| formula | symmetry | case | theory | remark | defect formation energy [eV] |
|---|---|---|---|---|---|
| indium antimonide (InSb) | - | neutral Li interstitial defect, supercell of 32 atoms, under antimony-rich conditions | revTPSS | doubtful | -0.55 |
| open-framework Si (Si24) | Cmcm | neutral Si vacancy (site 1 of 3), 36-atom cell, from the pure elements | GGA-PBE | - | 3.51 |